[DFT (r2SCAN)] Cr1 Ni1 P1 (space group No. 189), neutral nickel on the chromium site, 27-atom supercell: N(E) within ~0.4 eV of E_F = 0.467 states/eV per atom, spin polarisation in the vicinity of the Fermi level = 12.70 %, total spin moment m_s of the cell = 23.61 Bohr magnetons, maximum local spin moment = 3.044 Bohr magnetons
[HSE12] Ag2 Au1 Ca4 In1 (space group No. 166), gold-site gallium, substituted fraction x = 1/4: N(E) within ~0.4 eV of E_F = 0.424 states/eV per atom
[DFT (r2SCAN)] C1 Hf2 Mg1 (space group No. 194), neutral hafnium monovacancy, 32-atom supercell: N(E) within ~0.4 eV of E_F = 0.604 states/eV per atom
[DFT (r2SCAN)] Ba1 Ir2 Sn2 (space group No. 67), iridium-site platinum (4-fold site), substituted fraction x = 1/12: N(E) within ~0.4 eV of E_F = 0.599 states/eV per atom
[optB86b-vdW] Au1 Ni4 Sc1 (space group No. 216): N(E) within ~0.4 eV of E_F = 1.101 states/eV per atom
[DFT (r2SCAN)] RuCo2Ni2Si10 (space group I4/mmm), Sn substituting for Si (next to 2 Co, 2 Ni and 6 Si), 10% Sn: N(E) within ~0.4 eV of E_F = 0.294 states/eV per atom
[hybrid DFT (HSE06)] Ni5Ga6 (space group C2/m), neutral Ni vacancy (site 2 of 3), 33-atom cell: N(E) within ~0.4 eV of E_F = 0.296 states/eV per atom
[r2SCAN+SOC] Nb2 Sn1 Ti1 (space group No. 131), niobium-site zirconium, substituted fraction x = 1/16: N(E) within ~0.4 eV of E_F = 1.172 states/eV per atom
[DFT (r2SCAN)] CsCl-type RhIn (space group No. 221), rhodium-site niobium, substituted fraction x = 1/16: N(E) within ~0.4 eV of E_F = 0.482 states/eV per atom
[DFT (r2SCAN)] Ge1 Pd1 Ti1 (space group No. 189), titanium-site hafnium, with 16.7% hafnium: N(E) within ~0.4 eV of E_F = 0.537 states/eV per atom
[HSE03] Ge2 Mg6 Sr1 (space group No. 123), germanium-site arsenic, substituted fraction x = 1/8: N(E) within ~0.4 eV of E_F = 0.307 states/eV per atom
[DFT (r2SCAN)] Ca3 In1 Ni8 (space group No. 160), nickel-site manganese (site 3 of 4), with 12.5% manganese: N(E) within ~0.4 eV of E_F = 0.647 states/eV per atom, spin polarisation in the vicinity of the Fermi level = -19.28 %, total spin moment m_s of the cell = 4.808 Bohr magnetons, maximum local spin moment = 3.659 Bohr magnetons
[r2SCAN+SOC] Ge3 Si1 Sn2 (space group No. 25): N(E) within ~0.4 eV of E_F = 0.068 states/eV per atom
[DFT (r2SCAN)] Ba2 Hf1 La1 O6 (space group No. 12), hafnium-site scandium, substituted fraction x = 1/4: N(E) within ~0.4 eV of E_F = 0.901 states/eV per atom
[SOGGA11] N7 V3 Zr4 (space group No. 160), zirconium-site scandium (site 2 of 4), with 8.33% scandium (remark: doubtful: the cells may differ in a second way, such as a distortion that only some of them made, so their differences needn't come from the stated change): N(E) within ~0.4 eV of E_F = 0.548 states/eV per atom
[DFT (LDA)] Ag4 Au7 Pd1 (space group No. 2), neutral gold monovacancy (site 2 of 4), 24-atom supercell: N(E) within ~0.4 eV of E_F = 0.291 states/eV per atom
[WC] NiSn2 (space group Fm-3m), neutral Ni vacancy, 24-atom cell (remark: doubtful): N(E) within ~0.4 eV of E_F = 0.401 states/eV per atom
[rMS-RPBEl] N8 Sc5 Ti3 (space group No. 166), scandium-site tantalum (site 3 of 3), substituted fraction x = 1/10: N(E) within ~0.4 eV of E_F = 0.277 states/eV per atom
[DFT-PBEsol] La2Ru3Co (space group R-3m): N(E) within ~0.4 eV of E_F = 1.351 states/eV per atom, spin polarisation in the vicinity of the Fermi level = -23.43 %, maximum local spin moment = 0.865 Bohr magnetons
[DFT-PBEsol] TiPo (space group P63/mmc), Hf substituting for Ti, 5.56% Hf (remark: doubtful: the cells may differ in a second way, such as a distortion that only some of them made, so their differences needn't come from the stated change): N(E) within ~0.4 eV of E_F = 0.918 states/eV per atom
[optB86b-vdW] La3PdAl3Si2 (space group P31m): N(E) within ~0.4 eV of E_F = 0.493 states/eV per atom
[DFT (r2SCAN)] LaPd4P2 (space group P42/mnm): N(E) within ~0.4 eV of E_F = 0.585 states/eV per atom
[DFT-PBEsol] β-MoB2 (space group R-3m), Sc substituting for Mo, 1 in 8: N(E) within ~0.4 eV of E_F = 0.249 states/eV per atom
[rMS-RPBEl] Zr8NO3 (space group C2/m), neutral C interstitial, 36-atom cell: N(E) within ~0.4 eV of E_F = 0.413 states/eV per atom